First-principles data

Crystal	System	Functional	Remark	⁶⁹Ga Fermi-contact hyperfine constant [MHz]	Principal hyperfine parameter A$_{ii}$(⁶⁹Ga), smallest by absolute value [MHz]	Principal ⁶⁹Ga HFCC (middle in magnitude) [MHz]	Largest-magnitude principal component of the gallium-69 hyperfine interaction [MHz]
non-crystalline Ga-Zn oxide of metal composition Ga:Zn = 1:2	Ga atom (neighbours O at 1.81, 1.82, 1.88 and 1.90 Å; nearest metal Zn at 2.78 Å; 4.67 Å from the defect) at an O vacancy holding one H (charge 0; as H on metal; the missing O was bonded to 2 Ga and 1 Zn; nearest metals Zn at 1.7 Å, Ga at 2.1 Å, Ga at 2.1 Å, Ga at 3.4 Å and Zn at 3.4 Å)	r2SCAN	not checked against measurements; a learned potential made the glass; it may ionize in a larger cell; this method's Ga and In couplings were 30 to 70% too small in two measured radicals; the isotropic part lacks core polarization; this form is never the stable one in HSE06	46.5	44.4	44.7	50.5
amorphous-phase Ga$_{2}$O$_{3}$	Ga atom (neighbours O at 1.81, 1.90, 1.92 and 2.03 Å; nearest metal Ga at 2.84 Å; 2.18 Å from the defect) at an O vacancy with one H 2.1 Å away (charge 0; as H on metal; the missing O was bonded to 2 Ga; the metals nearest to the vacant site are Ga at 1.2 Å, Ga at 2.2 Å, Ga at 3.2 Å, Ga at 3.5 Å and Ga at 3.5 Å)	HSE06 on r²SCAN geometries	not checked against measurements; a learned potential made the glass; this method's Ga and In couplings were 30 to 70% too small in two measured radicals; the isotropic part lacks core polarization; this form is never the stable one in HSE06	191	176	179	218
non-crystalline In-Ga oxide of metal composition In:Ga = 2:1	Ga atom (neighbours O at 1.81, 1.89 and 1.90 Å; H at 1.61 Å; nearest metal In at 3.02 Å; 1.61 Å from the defect) at an O vacancy holding one H (charge 0; as H on metal; the missing O was bonded to 2 In and 2 Ga; nearest metals In at 1.8 Å, Ga at 2.1 Å, In at 2.5 Å, Ga at 2.9 Å and In at 3.0 Å)	HSE06 on r²SCAN geometries	not checked against measurements; a learned potential made the glass; it may ionize in a larger cell; this method's Ga and In couplings were 30 to 70% too small in two measured radicals; the isotropic part lacks core polarization; this form is never the stable one in HSE06	331	311	312	370
amorphous In-Ga-Zn oxide (In:Ga:Zn = 2:1:2)	Ga atom (neighbours O at 1.91, 1.93, 1.94 and 2.08 Å; H at 1.68 Å; nearest metal In at 2.96 Å; 1.58 Å from the defect) at an O vacancy holding one H (charge 0; as H on metal; the missing O was bonded to 2 In and 1 Ga; nearest metals Ga at 1.6 Å, In at 1.7 Å, Ga at 3.3 Å, In at 3.4 Å and Zn at 3.5 Å)	HSE06 on r²SCAN geometries	not checked against measurements; a learned potential made the glass; it may ionize in a larger cell; this method's Ga and In couplings were 30 to 70% too small in two measured radicals; the isotropic part lacks core polarization; this form is never the stable one in HSE06	-96.0	-82.0	-103	-104
amorphous InGaZnO4 of low density (5.24 g/cm³)	Ga atom (neighbours O at 1.81, 1.87 and 1.87 Å; nearest metal Ga at 2.92 Å; 2.26 Å from the defect) with the most spin in its sphere at an O vacancy holding one H (charge 0; as H on metal; the missing O was bonded to 2 Ga and 1 Zn; nearest metals Ga at 1.7 Å, Zn at 2.0 Å, Ga at 2.3 Å, Zn at 3.0 Å and Zn at 3.4 Å)	r2SCAN	not checked against measurements; a learned potential made the glass; it may ionize in a larger cell; this method's Ga and In couplings were 30 to 70% too small in two measured radicals; the isotropic part lacks core polarization; this form is never the stable one in HSE06	980	928	930	1082
a-InGaZnO (In:Ga:Zn = 1:3:6)	Ga atom (neighbours O at 1.81, 1.83, 1.86 and 1.94 Å; nearest metal Zn at 3.17 Å; 5.26 Å from the defect) at an O vacancy holding one H (charge 0; as H on metal; the missing O was bonded to 1 Ga and 3 Zn; nearest metals Zn at 1.8 Å, Zn at 2.0 Å, Ga at 2.2 Å, Zn at 2.5 Å and Zn at 3.2 Å)	LAK on r²SCAN geometries	not checked against measurements; a learned potential made the glass; the isotropic part lacks core polarization; this form is never the stable one in HSE06	143	135	135	159
a-InGaZnO (In:Ga:Zn = 1:2:1)	Ga atom (neighbours O at 1.83, 1.84 and 1.89 Å; H at 1.63 Å; nearest metal In at 2.94 Å; 1.63 Å from the defect) at an O vacancy holding one H (charge 0; as H on metal; the missing O was bonded to 2 In and 1 Ga; nearest metals Ga at 2.0 Å, In at 2.1 Å, In at 2.2 Å, In at 3.2 Å and Zn at 3.3 Å)	LAK on r²SCAN geometries	not checked against measurements; a learned potential made the glass; it may ionize in a larger cell; the isotropic part lacks core polarization; this form is never the stable one in HSE06	416	395	396	457
a-InGaZnO (In:Ga:Zn = 1:4:1)	Ga atom (neighbours O at 1.83, 1.85, 1.89 and 1.94 Å; nearest metal Ga at 3.13 Å; 4.45 Å from the defect) at an O vacancy (charge +1; the missing O was bonded to 2 Ga and 1 Zn; nearest metals Ga at 1.7 Å, Ga at 2.5 Å, Zn at 2.6 Å, Ga at 2.9 Å and Ga at 3.5 Å)	LAK on r²SCAN geometries	not checked against measurements; a learned potential made the glass; it may ionize in a larger cell; the isotropic part lacks core polarization; this form is never the stable one in HSE06	168	164	164	177